At the LDA level, a bismuth atom occupying a tellurium lattice site (next to 1 Cd and 3 Hg) in Cd2HgZnTe4 (cadmium mercury zinc telluride) (R3m, No. 160) (1 in 16) (remark: doubtful: the moment doesn't fit the electron count, so bands are partly filled on this k-mesh) shows a M_tot per cell of 0.617 μ_B and a maximum spin magnetic moment on a single atom of 0.110 μ_B.
According to LDA, a bismuth atom occupying a hafnium lattice site in HfZrO4 (hafnium zirconium oxide) (I41md, No. 109) (1 in 4) has a M_tot per cell of 0.999 μ_B and a maximum spin magnetic moment on a single atom of 0.172 μ_B.
According to r²SCAN+D3(BJ)-ATM, a scandium atom occupying a tungsten lattice site in WMo3Se8 (tungsten molybdenum selenide) (P-6m2, No. 187) (1 in 4) (remark: doubtful: the cell isn't fully relaxed) has a M_tot per cell of 0.251 μ_B and a maximum spin magnetic moment on a single atom of 0.046 μ_B.
According to r²SCAN+rVV10, a neutral Bi vacancy (7-fold site) in MnBi2Te4 (P-1) (28-atom cell) (remark: not the ground state) has a M_tot per cell of 17 μ_B and a maximum spin magnetic moment on a single atom of 4.476 μ_B.